VCoB2 [I-4m2], at 5 GPa by PBE => electronic density of states near the Fermi level (within about 0.2 eV) 0.484 states/eV per atom
titanium niobium oxide TiNbO₄ [I4̄m2], +1.6% uniaxial strain parallel to [110] by PBEsol => electronic density of states near the Fermi level (within about 0.2 eV) 0.627 states/eV per atom, spin polarisation near the Fermi level 48.08 %, largest local spin magnetic moment μ_spin 0.336 μ_B, E(ε) − E(0) 1.252 meV per atom, uniaxial normal stress (compression negative) 2.132 GPa
Os-Hg-Pb compound Os₄HgPb [P6̄m2] by SCAN => electronic density of states near the Fermi level (within about 0.2 eV) 0.804 states/eV per atom, spin polarisation near the Fermi level -16.90 %, largest local spin magnetic moment μ_spin 0.810 μ_B
Li-Pt-Ga compound LiPtGa₂ [Fm3̄m] by PBEsol => electronic density of states near the Fermi level (within about 0.2 eV) 0.227 states/eV per atom, mean carrier speed at the Fermi energy 10.58 10⁵ m/s
SrRuO3 [I4/mcm], +1.2% biaxial strain in the (001) plane by vdW-DF-cx => electronic density of states near the Fermi level (within about 0.2 eV) 0.636 states/eV per atom, spin polarisation near the Fermi level -18.20 %, largest local spin magnetic moment μ_spin 1.010 μ_B; vs measured: unstrained SrRuO3 (perovskite, Pnma): ordered moment = 1.4 μB (for Ru, neutron diffraction)
VSnSSe₃ [P3m1], in the unit cell of VPtSSe₃ by LDA => electronic density of states near the Fermi level (within about 0.2 eV) 0.518 states/eV per atom, spin polarisation near the Fermi level 74.69 %, largest local spin magnetic moment μ_spin 1.301 μ_B
vanadium cobalt nickel silicide VCoNiSi₆ [I4mm] by revTPSS => electronic density of states near the Fermi level (within about 0.2 eV) 0.314 states/eV per atom
TiGeSi [C2/c] by PBE => electronic density of states near the Fermi level (within about 0.2 eV) 0.360 states/eV per atom